First-principles data

Calculations on the etch step *IrBr2 + *Br → IrBr3(g) (the Ir is an adatom, and takes Br from the terrace) on Br-covered Ir(111) (3.9 Br atoms per nm² on the terrace) (1.02 nm² cell) with r²SCAN+rVV10 (remark: not checked against measurements) yield a ΔE_rxn before desorption of the products of 0.06 eV.
With r²SCAN+rVV10, we obtain for Ce-doped polar orthorhombic Hf0.5Zr0.5O2 (Pca2₁) with Ce on 12.5% of cation sites (stress-free, one quasi-random Hf14Zr14Ce4O64 cell) a mean Bader net atomic charge on cerium of 2.41 e, a mean Bader net atomic charge on hafnium of 2.73 e, a mean Bader net atomic charge on zirconium of 2.69 e and a mean Bader net atomic charge on oxygen of -1.34 e.
With r²SCAN, we obtain for Si solute at the Σ13 (510)/[001] symmetrical tilt grain boundary of bcc Mo (one solute atom per 0.76 nm²) (remark: this method missed its lab check) a min E_seg vs. substitutional solute in bulk Mo (E_seg < 0: segregation favored) of -1.05 eV.
With r²SCAN + Boltzmann transport with a constant mean free path, we obtain for SrMg2 Laves phase (r2SCAN structure) (remark: not checked against measurements) an orbital MR (B ⊥ I, Bλ = 100 T nm, three-axis average) of 5.5 %, an orbital MR (B ⊥ I, Bλ = 1000 T nm, three-axis average) of 110 %, a longitudinal orbital MR (three-axis average, field × mean free path = 100 T nm) of 2.3 % and a longitudinal orbital MR (three-axis average, field × mean free path = 1000 T nm) of 26 %.
With PBEsol on r²SCAN geometries, we obtain for substitutional Ag on the Ta site in amorphous TaB2 (mean over sites) (remark: not checked against measurements; a learned potential made the glass; some hops differ from the host atom's; sites were chosen for an easy hop of the host's atom) an attractive interaction energy with a neighbouring Ta vacancy (negative if repulsive) of 0.47 eV.
With DD-r²SCAN, we obtain for B on Si's site next to interstitial H in α-quartz SiO2 (P3221) (net spin 1 μB at charge +1 and 0 μB at charge 0) (remark: such values missed their lab check) an E_rel (q = +1, from the q = 0 geometry) of 1.68 eV and an E_rel (q = 0, from the q = +1 geometry) of 2.36 eV.
Calculations on an O atom (bonded to 2 In and 1 Ga at 1.83 to 2.12 Å) in amorphous In-Ga-Zn-O (In:Ga:Zn = 3:1:1) (defect-free, quenched sample 2) with r²SCAN (remark: such values missed their lab check; a learned potential made the glass) yield a ¹⁷O QCC (C_Q) of 5.75 MHz and a quadrupolar asymmetry of 0.36.
With r²SCAN, we obtain for a Zn atom (bonded to 4 O; 2.82 Å from the defect) at an O vacancy holding one H (charge +1; as H on metal; the missing O was bonded to 1 Ga and 2 Zn; nearest metals Ga at 1.8 Å, Zn at 2.1 Å, Zn at 2.8 Å, In at 3.1 Å and Ga at 3.7 Å) in amorphous InGaZnO4 of low density (4.75 g/cm³) (remark: such values missed their lab check; a learned potential made the glass) a ⁶⁷Zn quadrupole coupling C_Q (eQV_zz/h) of 25.6 MHz and a quadrupolar asymmetry of 0.64.
Calculations on an O atom (bonded to 2 In and 1 Ga; 3.62 Å from the defect) at interstitial H (charge +1; as a hydroxyl; nearest metals Ga at 2.4 Å, In at 2.7 Å, Ga at 3.0 Å, Ga at 3.0 Å and In at 3.1 Å) in amorphous In-Ga mixed oxide with a molar In-to-Ga ratio of 1:1 with LAK on r²SCAN geometries (remark: such values missed their lab check; a learned potential made the glass) yield a ¹⁷O QCC (C_Q) of 4.94 MHz.
Calculations on gaseous Ir(acac)(CO)2 (name: (acetylacetonato)dicarbonyliridium) with ωB97X-D3(BJ) yield a zero-point energy of 3.593 eV.
Calculations on the gas-phase reaction CH3CH2SH + cyclo[OSiH2OSiH2OSiH2] → CH3CH2SSiH2OSiH2OSiH2OH (second reactant: a molecular model of a siloxane ring of three Si; surface modeled: silica) with CCSD(T)//ωB97X-D3(BJ) (remark: not checked against measurements) yield a 298 K reaction enthalpy of 26.3 kJ mol⁻¹.
Calculations on tetragonal (P42/nmc) Hf0.5Zr0.5O2 with La on 6.25% of the cation sites, Ge on 3.12% of the cation sites and compensating vacancies on 1.56% of the O sites (stress-free, one quasi-random Zr15Hf14La2GeO63 cell) with r²SCAN (remark: the same calculation in r2SCAN+rVV10 missed its lab check) yield an energy above the polar orthorhombic phase (Pca2_1) of -10.1 meV per formula unit.
Calculations on adsorbed CH3CHCH on Si-terminated NbSi2(10-12) with r²SCAN+rVV10//rev-vdW-DF2 (remark: the same calculation in rev-vdW-DF2 missed its lab check) yield an energy of formation from CH4(g) and H2(g) of 2.20 eV.
Calculations on the gas-phase reaction MoCl5(NiPr2) → MoCl5 + NiPr2 with a collision-limit estimate on ωB97M-V//PBE0-D3(BJ) (remark: not checked against measurements; unsure, as CCSD(T) disagrees; spin-contaminated) yield a log10 of an upper bound on the high-pressure rate constant in s⁻¹ at 200 °C of 11.3 and a log10 of an upper bound on the high-pressure rate constant in s⁻¹ at 300 °C of 12.8.
With PBEsol, we obtain for the band of the Ge-Si stretch of SiH2 bonded to Cl and Ge (one mode per cell) at the reacting site after the step SiH2Cl2(g) → SiH2Cl* + Cl* (at neighbouring atoms of two dimers in one row (bare Ge and bare Ge)) on otherwise H-covered Si(001)-2×1 (2.4 nm² cell) (remark: the product may have lower forms) a harmonic vibrational frequency of 333 cm⁻¹.
With harmonic transition-state theory on rev-vdW-DF2, we obtain for the reaction Rh(cod)(Cp)* → Rh(Cp)* + cod* on Rh(211) (cod: 1,5-cyclooctadiene) (remark: this method missed its lab check on barriers; DFT didn't follow the whole path) a log10 kf(200 °C) in s⁻¹ of 8.7, a log10 kf(300 °C) in s⁻¹ of 9.5, a log10 kf(400 °C) in s⁻¹ of 10.0, a log10 of the backward rate constant in site⁻¹ s⁻¹ at 300 °C and unit coverages of -4.2 and a log10 of the probability of reaction per surface impingement from the gas at 300 °C of 0.0.